With r²SCAN+D3(BJ), we obtain for V3S2 (I4/mmm) a lattice constant a of 3.074 Å, a lattice constant c of 15.10 Å, a density of 5.048 g/cm³, a mean distance to the nearest neighbour of 2.392 Å and a mean spacing of the layers of 7.552 Å.

With r2SCAN, we obtain for Au1 Mg2 Zn3 (R-3m, rhombohedral) a lattice constant a of 5.137 Å and a lattice constant c of 13.04 Å.

Calculations on Lu substituting for Y (14-fold site) in La2Y2O (P4/mmm) (1 in 12) with PBEsol yield a lattice constant a of 5.247 Å, a lattice constant c of 4.601 Å, a mean distance from the doped site to its 2 nearest neighbours of 2.253 Å and a change in volume per atom of -0.324 %.

Calculations on InS (C2/m) with r²SCAN+D3(BJ) yield a lattice constant a of 6.713 Å, a lattice constant b of 3.876 Å, a lattice constant c of 8.443 Å, a density of 4.605 g/cm³, a mean distance to the nearest neighbour of 2.522 Å and a mean distance from In to its 4 nearest neighbours of 2.589 Å. Experiment gives InS (orthorhombic, Pnnm) a density of 5.2 g/cm³ (298 K).